At the r2SCAN meta-GGA level, amorphous Al0.9Si0.1O1.33N0.15 on GaN (remark: a learned potential made the glass) shows an insulator density of 2.936 g/cc and a high-frequency dielectric constant of the insulator of 2.798.
According to r2SCAN meta-GGA, amorphous Al0.7Si0.3O1.2N0.3 on GaN (remark: a learned potential made the glass) has an insulator density of 2.695 g/cc and a high-frequency dielectric constant of the insulator of 2.731.
According to r2SCAN meta-GGA, the interface between Al0.7Nb0.3O1.8 and GaN (remark: a learned potential made the glass) has an insulator density of 3.362 g/cc and a high-frequency dielectric constant of the insulator of 3.110.
At the r2SCAN meta-GGA level, the interface between TiO2 and 4H-SiC (remark: a learned potential made the glass) shows an insulator density of 3.211 g/cc and a high-frequency dielectric constant of the insulator of 4.547.
According to r2SCAN meta-GGA, the interface between Ti0.8Ga0.2O1.63N0.18 and GaN (remark: a learned potential made the glass) has an insulator density of 3.681 g/cc and a high-frequency dielectric constant of the insulator of 4.851.
At the r2SCAN meta-GGA level, amorphous Al0.8Sc0.2O1.5 on GaN (remark: a learned potential made the glass) shows an insulator density of 3.161 g/cc and a high-frequency dielectric constant of the insulator of 3.013.
According to r2SCAN meta-GGA, the interface between Al0.8Zr0.2O1.6 and 3C-SiC (remark: a learned potential made the glass; this method failed its lab check) has an insulator density of 3.479 g/cc and a high-frequency dielectric constant of the insulator of 3.009.
At the r2SCAN meta-GGA level, amorphous Nb0.7Si0.3O2.35 on Ge7Sn (remark: a learned potential made the glass; this method failed its lab check) shows an insulator density of 3.338 g/cc and a high-frequency dielectric constant of the insulator of 3.371.
At the r2SCAN meta-GGA level, the interface between Ca0.9Sc0.1O1.05 and Si (remark: a learned potential made the glass; this method failed its lab check) shows an insulator density of 3.019 g/cc and a high-frequency dielectric constant of the insulator of 3.414.
At the r2SCAN meta-GGA level, the interface between AlO1.29N0.14 and single-layer MoTe2 (remark: a learned potential made the glass; this method failed its lab check) shows an insulator density of 3.122 g/cc and a high-frequency dielectric constant of the insulator of 2.936.
According to r2SCAN meta-GGA, the interface between Sr0.8Hf0.2O1.2 and 4H-SiC (remark: a learned potential made the glass) has an insulator density of 5.081 g/cc and a high-frequency dielectric constant of the insulator of 3.273.
At the r2SCAN meta-GGA level, the interface between Al0.7Ga0.3O1.09N0.27 and Ge (remark: a learned potential made the glass; this method failed its lab check) shows an insulator density of 3.765 g/cc and a high-frequency dielectric constant of the insulator of 3.297.
At the r2SCAN meta-GGA level, the interface between Al0.9Hf0.1O1.55 and Si (remark: a learned potential made the glass; this method failed its lab check) shows an insulator density of 3.883 g/cc and a high-frequency dielectric constant of the insulator of 2.891.
According to r2SCAN meta-GGA, the interface between AlO1.09N0.27 and single-layer WS2 (remark: a learned potential made the glass; this method failed its lab check) has an insulator density of 2.942 g/cc and a high-frequency dielectric constant of the insulator of 2.980.
At the r2SCAN meta-GGA level, the interface between Al0.9Ba0.1O1.45 and GaSb (remark: a learned potential made the glass; this method failed its lab check) shows an insulator density of 3.140 g/cc and a high-frequency dielectric constant of the insulator of 2.626.
According to r2SCAN meta-GGA, the interface between Al0.9Y0.1O0.91N0.39 and GaN (remark: a learned potential made the glass) has an insulator density of 3.311 g/cc and a high-frequency dielectric constant of the insulator of 3.376.
According to r2SCAN meta-GGA, the interface between Al0.6Sr0.4O1.3 and GaN (remark: a learned potential made the glass) has an insulator density of 3.455 g/cc and a high-frequency dielectric constant of the insulator of 2.726.
At the r2SCAN meta-GGA level, the interface between Sc0.8Si0.2O1.16N0.29 and GaN (remark: a learned potential made the glass) shows an insulator density of 3.492 g/cc and a high-frequency dielectric constant of the insulator of 4.276.
At the r2SCAN meta-GGA level, the interface between Ba0.7Si0.3O1.3 and GaN (remark: a learned potential made the glass) shows an insulator density of 4.654 g/cc and a high-frequency dielectric constant of the insulator of 3.020.
At the r2SCAN meta-GGA level, the interface between Al0.7Mg0.3O1.35 and GaN (remark: a learned potential made the glass) shows an insulator density of 2.900 g/cc and a high-frequency dielectric constant of the insulator of 2.679.
According to r2SCAN meta-GGA, the interface between Nb2Si2O9 and GaN (remark: a learned potential made the glass) has an insulator density of 3.014 g/cc and a high-frequency dielectric constant of the insulator of 2.962.
According to r2SCAN meta-GGA, the interface between Al0.8Si0.2O1.37N0.15 and GaN (remark: a learned potential made the glass) has an insulator density of 2.799 g/cc and a high-frequency dielectric constant of the insulator of 2.702.
At the r2SCAN meta-GGA level, the interface between Ti0.8Mg0.2O1.8 and 4H-SiC (remark: a learned potential made the glass) shows an insulator density of 3.216 g/cc and a high-frequency dielectric constant of the insulator of 4.229.
According to r2SCAN meta-GGA, the interface between Ti0.7Ga0.3O1.85 and Ge (remark: a learned potential made the glass; this method failed its lab check) has an insulator density of 3.751 g/cc and a high-frequency dielectric constant of the insulator of 4.312.
At the r2SCAN meta-GGA level, the interface between Sc0.8Al0.2O1.5 and 4H-SiC (remark: a learned potential made the glass) shows an insulator density of 3.555 g/cc and a high-frequency dielectric constant of the insulator of 3.908.
At the r2SCAN meta-GGA level, the interface between Al0.8Ti0.2O1.6 and GaN (remark: a learned potential made the glass) shows an insulator density of 3.134 g/cc and a high-frequency dielectric constant of the insulator of 3.111.
According to r2SCAN meta-GGA, the interface between Al0.7La0.3O1.5 and 4H-SiC (remark: a learned potential made the glass) has an insulator density of 4.082 g/cc and a high-frequency dielectric constant of the insulator of 3.084.